We ran r²SCAN on HSE06 geometries on a Sc dopant on a Hf site complexed with a La dopant on a Zr site (ScHf–LaZr) in ordered Hf0.5Zr0.5O2 (space group Pc) (spin-1/2 center of approximate C1 symmetry in the -1 charge state, polar o-phase, Hf and Zr ordered on alternate (001) planes) (remark: this charge is never the stable one) and found that its spin population summed over all Hf atoms is 0.01 electrons, its spin population summed over all La atoms is 0.03 electrons, its spin population summed over all O atoms is 0.99 electrons, its spin population summed over all Sc atoms is -0.01 electrons and its spin population summed over all Zr atoms is -0.02 electrons.

We ran DD-PBE0 on HSE06 geometries on an Os dopant on a Hf site (OsHf) in m-HfO2 (charge state -3, total spin 1/2, approximate point group C1) (remark: this charge is never the stable one) and found that its spin population summed over all Hf atoms is -0.04 electrons, its spin population summed over all O atoms is 0.16 electrons and its spin population summed over all Os atoms is 0.89 electrons.